Simulation summary

tetragonal Nb5Se2 (space group I4/mmm), tantalum replacing niobium (Ta_Nb) (8-fold site), 1 in every 25 substituted | r2SCAN+D3(BJ) | average DOS within approximately ±0.4 eV of the Fermi level: 0.676 states/eV per atom
Zr3AlC2 MAX phase, antimony replacing zirconium (Sb_Zr) (6-fold site), 1 in every 18 substituted | MS0 | average DOS within approximately ±0.4 eV of the Fermi level: 0.323 states/eV per atom